First-principles data

With r²SCAN+rVV10, we obtain for InBaKBr6 in P-31c a formation energy per atom of -1.68 eV per atom.

Calculations on MgCeGeH in P4/nmm with r2SCAN meta-GGA yield a formation energy per atom of -0.71 eV per atom.

Calculations on Pt3PdCo2 in P-3m1 with r2SCAN meta-GGA yield a formation energy per atom of -0.09 eV per atom.

Calculations on NbLiO3 in Amm2 with r2SCAN meta-GGA yield a formation energy per atom of -2.71 eV per atom. In experiments on NbLiO3 (hexagonal, R3c), the formation enthalpy is -2.8299 eV/atom (298 K).

With r2SCAN meta-GGA, we obtain for Am2ReO5 in I4/m a formation energy per atom of -2.74 eV per atom.

With r²SCAN+rVV10, we obtain for MnC12N4H8Se2Cl2 in P-1 a formation energy per atom of -0.06 eV per atom.

With r2SCAN meta-GGA, we obtain for Ni2CuZn4 in I4/mmm a formation energy per atom of -0.14 eV per atom.

With r2SCAN meta-GGA, we obtain for Nb2Zr4C3As3 in C2/c a formation energy per atom of -1.02 eV per atom.

With r²SCAN+U+rVV10, we obtain for MoKH2Br8 in P-1 a formation energy per atom of -0.64 eV per atom.

Calculations on LaRb3As2O6 in P-3m1 with r2SCAN meta-GGA yield a formation energy per atom of -2.18 eV per atom.

Calculations on Al3Co4Ge in Pmmm with r2SCAN meta-GGA yield a formation energy per atom of -0.40 eV per atom.

Calculations on C11H9AgClN3S in P-1 with r²SCAN+rVV10 yield a formation energy per atom of -0.01 eV per atom.

Calculations on WMnFe in R-3m with r2SCAN meta-GGA yield a formation energy per atom of 0.14 eV per atom.

With r²SCAN+rVV10, we obtain for BaCmAgPo3 in Cmcm a formation energy per atom of -1.18 eV per atom.

With r²SCAN+U, we obtain for Ni7Sr9O21 in R-3c a formation energy per atom of -2.07 eV per atom.

Calculations on RhInSr2O6 in Fm-3m with r2SCAN meta-GGA yield a formation energy per atom of -1.99 eV per atom.